Calculated properties

At the GGA-PBE level, La2MnAlO6 [P4/mmm] (at 8 GPa) shows a density of states within about 0.2 eV of the Fermi level of 0.193 states/eV per atom, a spin polarisation near the Fermi level of -42.02 % and a largest spin moment on one atom of 3.147 μB.
At the r²SCAN level, Ni4SiGe3 [Pm] ((100) biaxial strain, ε = -2.4%) shows a density of states within about 0.2 eV of the Fermi level of 0.257 states/eV per atom and a mean in-plane stress, positive in tension of -5.052 GPa.
According to GGA-PBEsol, TiVO4 [I-4m2] (started as Imm2) has a density of states within about 0.2 eV of the Fermi level of 0.515 states/eV per atom, a spin polarisation near the Fermi level of 88.83 %, a largest spin moment on one atom of 0.719 μB and an energy relative to the Pmn21 structure of -36.50 meV/atom.
According to BLYP, ThBi2 [P4/nmm] (at a pressure of 1 GPa) (remark: doubtful) has a density of states within about 0.2 eV of the Fermi level of 0.425 states/eV per atom.
At the GGA-PBEsol level, Sc6VTe2 [P-62m] shows a density of states within about 0.2 eV of the Fermi level of 0.740 states/eV per atom.
According to rSCAN, CdI2-type PtSe2 (lattice fixed to that of PtS2) has a density of states within about 0.2 eV of the Fermi level of 0.207 states/eV per atom and a mean Fermi velocity of 4.195 10⁵ m/s.
At the GGA-PBE level, Pd6GeSi2 [P-6] (+2% uniaxial strain along [0001]) (remark: doubtful: the k-mesh, or the interpolation on it, may be too coarse) shows a density of states within about 0.2 eV of the Fermi level of 0.223 states/eV per atom.
According to r²SCAN, CeTi2Sn2Sb [P4mm] has a density of states within about 0.2 eV of the Fermi level of 1.300 states/eV per atom, a spin polarisation near the Fermi level of 67.21 % and a largest spin moment on one atom of 1.016 μB.
According to GGA-PBEsol, ThTc2Si2 [I4/mmm] ((001) biaxial strain, ε = -0.8%) has a density of states within about 0.2 eV of the Fermi level of 0.967 states/eV per atom, an energy relative to the unstrained cell of 0.761 meV/atom and a mean in-plane stress, positive in tension of -1.110 GPa.
According to rev-vdW-DF2, Nb2Si3C3Sn2 [P3m1] has a density of states within about 0.2 eV of the Fermi level of 0.666 states/eV per atom.
At the r²SCAN level, NiAgCu2 [P21/m] (-1% biaxial strain in the (010) plane) shows a density of states within about 0.2 eV of the Fermi level of 0.474 states/eV per atom.
According to GGA-PBEsol, Pd2TiNiGe2 [P-6m2] has a density of states within about 0.2 eV of the Fermi level of 0.709 states/eV per atom.
At the GGA-PBEsol level, InTaSe4 [P2/m] shows a density of states within about 0.2 eV of the Fermi level of 0.258 states/eV per atom.
At the WC level, GeSi2C2Sn [P3m1] shows a density of states within about 0.2 eV of the Fermi level of 0.142 states/eV per atom.
According to GGA-PBE, Mg2ZrVS6 [R3] has a density of states within about 0.2 eV of the Fermi level of 0.480 states/eV per atom, a spin polarisation near the Fermi level of 100 % and a largest spin moment on one atom of 1.020 μB.
According to GGA-PBE, SnGe3 [P-4m2] (-1% uniaxial strain along [110]) has a density of states within about 0.2 eV of the Fermi level of 0.048 states/eV per atom.
At the GGA-PBEsol level, CuCd4Sb3 [P-6m2] (at a pressure of 1 GPa) shows a density of states within about 0.2 eV of the Fermi level of 0.436 states/eV per atom.
According to GGA-PBEsol, NiAs-type IrSn [P63/mmc] has a density of states within about 0.2 eV of the Fermi level of 0.390 states/eV per atom and a mean Fermi velocity of 7.811 10⁵ m/s.
According to GGA-PBE, TaOS [Cmmm] (at a pressure of 4 GPa) has a density of states within about 0.2 eV of the Fermi level of 0.493 states/eV per atom.
At the SCAN level, AsGaB2N4 [Pm] shows a density of states within about 0.2 eV of the Fermi level of 0.025 states/eV per atom.
At the GGA-PBE level, PtCu3 [P-6m2] shows a density of states within about 0.2 eV of the Fermi level of 0.344 states/eV per atom and a mean Fermi velocity of 8.415 10⁵ m/s.
At the GGA-PBEsol level, W2PtNi [C2/m] shows a density of states within about 0.2 eV of the Fermi level of 0.883 states/eV per atom and a mean Fermi velocity of 4.425 10⁵ m/s.
At the GGA-PBEsol level, Hf3TiB4 [Cmmm] (at a pressure of 9 GPa) shows a density of states within about 0.2 eV of the Fermi level of 0.502 states/eV per atom.
At the revPBE level, B2 AuZn [Pm-3m] shows a density of states within about 0.2 eV of the Fermi level of 0.233 states/eV per atom and a mean Fermi velocity of 15.25 10⁵ m/s.
At the LAK level, Ti2WN3 [I4/mmm] shows a density of states within about 0.2 eV of the Fermi level of 0.497 states/eV per atom.
According to SCAN, PbZnTe2 [I4/mcm] has a density of states within about 0.2 eV of the Fermi level of 0.465 states/eV per atom.
At the rev-vdW-DF2 level, WMoP2Br2 [P-6m2] (at a pressure of 0.5 GPa) shows a density of states within about 0.2 eV of the Fermi level of 0.974 states/eV per atom.
According to r²SCAN, T′-Pr2CuO4 [I4/mmm] has a density of states within about 0.2 eV of the Fermi level of 0.446 states/eV per atom, a spin polarisation near the Fermi level of 83.28 % and a largest spin moment on one atom of 1.711 μB. In experiments on it, the ordered moment is 0.4 μB (for Cu, neutron scattering).
At the r2SCAN+D3(BJ) level, ZrTaSnSe6 [P3m1] (uniaxial strain ∥ [11-20]: +1%, transverse dimensions constant) shows a density of states within about 0.2 eV of the Fermi level of 0.295 states/eV per atom, an energy relative to the unstrained cell of 0.887 meV/atom and a uniaxial stress, positive in tension of 1.193 GPa.
At the GGA-PBE level, CdFeSeTe [R3m] (remark: not the ground state) shows a density of states within about 0.2 eV of the Fermi level of 1.162 states/eV per atom, a mean Fermi velocity of 1.153 10⁵ m/s, a spin polarisation near the Fermi level of -89.78 % and a largest spin moment on one atom of 3.371 μB.
According to GGA-PBE, CSi5 [P3m1] has a density of states within about 0.2 eV of the Fermi level of 0.101 states/eV per atom.
At the GGA-PBE level, RuCoSi4 [P4/mmm] (at a pressure of 12 GPa) shows a density of states within about 0.2 eV of the Fermi level of 0.379 states/eV per atom.